Simulation summary

Task: estimate the r²SCAN+rVV10 result for the band of the Hf-C stretch of CH bonded to two C and Hf (mixed with the skeletal bend at CH bonded to two C and Hf; 2 modes per cell) at the reacting site after the step O-H* + HfCp2Me2 → O-Hf(C5H5)2Me* + CH4 on α-cristobalite SiO2(101) with 4.9 single silanols per nm² (1.6 nm² cell) (remark: the product may have lower forms; less sure, as it couples to atoms that were held).
Answer: contribution of the assigned motion to the band 57 %